First-principles data

According to r²SCAN+U, the (010) surface plane of BaFe2P2O7F2 (Pmmn) (terminated by half a layer of Fe over O) has an outward shift δz of outer Fe atoms with respect to mid-slab of -0.74 angstrom.
According to r²SCAN+U, the (10-10) surface of hexagonal FeInO3 (P63/mmc) (ending in FeO2 over In2O2) has an outward shift δz of outer Fe atoms with respect to mid-slab of -0.20 angstrom and an outward shift δz of outer O atoms with respect to mid-slab of 0.03 angstrom.
According to r²SCAN+rVV10, the (001) surface plane of cotunnite-type lead(II) bromide (Pnma) (terminated by Br over Pb) has an outward shift δz of outer Br atoms with respect to mid-slab of 0.14 angstrom.
At the r²SCAN level, the (0001) surface of Sm2O2Se (P-3m1) (ending in O over Sm) shows an outward shift δz of outer O atoms with respect to mid-slab of -0.02 angstrom.